DFT results

[SevenNet-l3i5 (machine-learned potential)] tetragonal Zr4NiCu [I422, #97], neutral zirconium antisite on the nickel site, 24-atom cell, chemical potentials of the pure elements: E_f = 2.22 eV
[hybrid DFT (HSE06)] La2Ni3AlGe4 [P-4m2], Ga substituting for Ge (site 1 of 3), 12.5% Ga: density of states N(E) averaged over approximately EF ± 0.4 eV = 0.315 states/eV per atom
[r2SCAN+SOC] Mo3Re2S10 [Cm], neutral Re vacancy (site 2 of 2), 30-atom cell (remark: doubtful: the average over energy may be far from the value at the Fermi level itself, and can even change the other way): density of states N(E) averaged over approximately EF ± 0.4 eV = 0.289 states/eV per atom
[HSE12s] hexagonal ZnHg3S4 [P6_3mc, #186]: theoretical Eg = 1.16 eV
[DFT (r2SCAN)] tetragonal AgCd2GaO4 [I-42m, #121], oxygen-site nitrogen, 1-in-16 replacement: density of states N(E) averaged over approximately EF ± 0.4 eV = 0.281 states/eV per atom
[DFT (PBEsol)] cubic ScFeIrRh [F-43m, #216]: elastic-constant Debye temperature TD = 348.8 K
[DFT (PBEsol)] monoclinic Zn3Mo2O9 [P2_1/m, #11], molybdenum-site germanium (site 2 of 2), 1-in-4 replacement (remark: doubtful: the moment doesn't fit the electron count, so bands are partly filled on this k-mesh): total magnetization of the cell = 1.848 μB, largest local magnetic moment (spin contribution) = 0.233 μB
[hybrid DFT (HSE06)] monoclinic Ba2CN2I2(010) slab [C2/m, #12], d_slab = 7.1 Å: electron affinity χ = 1.52 eV
[DFT (r2SCAN)] K2Mo3As3 [P-6m2]: density of states N(E) averaged over approximately EF ± 0.4 eV = 0.498 states/eV per atom
[r2SCAN+SOC] tetragonal HfIrRhSn [I-4m2, #119] (remark: doubtful: the average over energy may be far from the value at the Fermi level itself, and can even change the other way): density of states N(E) averaged over approximately EF ± 0.4 eV = 0.347 states/eV per atom
[optB88-vdW] YFePd6 [P4/mmm]: density of states N(E) averaged over approximately EF ± 0.4 eV = 0.727 states/eV per atom, spin polarisation in the vicinity of the Fermi level = -17.91 %, largest local magnetic moment (spin contribution) = 3.276 μB
[vdW-DF-cx] Ag2Cu3, (101)-oriented slab, ~8 Å thick, outermost Ag replaced by Ti: net spin moment = 0.10 μB/atom
[DFT (PBEsol)] tetragonal CeZn2Al2(100) slab [I4/mmm, #139], d_slab = 4.2 Å: work function φ = 4.06 eV
[HSE12s] tetragonal Pt2NiAl3 [P-4m2, #115]: density of states N(E) averaged over approximately EF ± 0.4 eV = 0.366 states/eV per atom
[HISS] Sn3Ge2S5Se5 [Cm]: theoretical smallest valence-to-conduction band gap at the same k-point = 1.322 eV
[DFT (PBEsol)] CaCl2-type PtO2, platinum-site gallium, 1-in-8 replacement (remark: doubtful: the moment doesn't fit the electron count, so bands are partly filled on this k-mesh): total magnetization of the cell = 0.798 μB, largest local magnetic moment (spin contribution) = 0.059 μB
[DFT (r2SCAN)] Rh2CoAl [P3m1], (11-20) surface, 5.4 Å film: work function φ = 4.49 eV
[DFT (LDA)] rhombohedral CsClF6(11-20) slab [R-3, #148], d_slab = 15.8 Å: surface energy = 0.17 J m⁻²
[DFT (PBEsol)] β-TiCu4(100) slab, d_slab = 4.5 Å: work function φ = 4.72 eV
[HSE12] monoclinic Li3AlGa2O6(010) slab [Cm, #8], d_slab = 4.6 Å: ionization energy = 7.53 eV
[MACE-MPA-0 (machine-learned potential)] SC16 GaAs [Pa-3], Mg substituting for Ga, 1 in 16: energy of substitution = -0.20 eV
[DFT (r2SCAN)] triclinic GaAl7P4As4 [P1, #1], neutral aluminum vacancy (site 6 of 7), 32 atoms/cell: mean outward relaxation of the nearest neighbours around the defect = -0.031 Å, largest displacement of a host atom = 0.124 Å
[DFT (PBEsol)] tetragonal Fe4NiAl5(110) slab [P4/mmm, #123], d_slab = 8.1 Å: density of states N(E) averaged over approximately EF ± 0.2 eV = 0.829 states/eV per atom, spin polarisation in the vicinity of the Fermi level = -48.35 %, largest local magnetic moment (spin contribution) = 2.009 μB
[PET-MAD-S 1.6+D3(BJ) (machine-learned potential)] monoclinic Al3In3Ga2P2As6 [Cm, #8]: atomic volume = 23.8 Å³ per atom
[PET-OMat-S (machine-learned potential)] cubic Ag4BiSb [F-43m, #216], bismuth-site silicon, 1-in-4 replacement: energy of substitution = 0.97 eV
[DFT (PBEsol)] rhombohedral Ti5Al2CN2 [R-3m, #166]: density of states N(E) averaged over approximately EF ± 0.4 eV = 0.432 states/eV per atom
[WC] tetragonal LaCo2As2(101) slab [I4/mmm, #139], d_slab = 3.7 Å: work function φ = 4.52 eV
[PET-OMat-S (machine-learned potential)] tetragonal TiTa4Nb5(101) slab [P4/mmm, #123], d_slab = 9.6 Å: surface energy = 2.23 J m⁻²
[hybrid DFT (HSE06)] monoclinic Hf5CN4(100) slab [C2/m, #12], d_slab = 18.5 Å: theoretical Eg = 0.00 eV
[TM] zeta′-Au5Sn, tin-site rhenium, 1-in-4 replacement (remark: doubtful): energy of substitution = 3.18 eV
[DFT (r2SCAN)] ilmenite-type ZnSiO3 [R-3], Ag substituting for Zn, 1 in 8: theoretical widest gap in the density of states around EF = 3.247 eV, theoretical E_LUMO − E_HOMO = 0.000 eV
[DFT (LDA)] tetragonal Mg3VRh4(110) slab [P4/mmm, #123], d_slab = 8.6 Å: density of states N(E) averaged over approximately EF ± 0.2 eV = 0.754 states/eV per atom, largest local magnetic moment (spin contribution) = 0.005 μB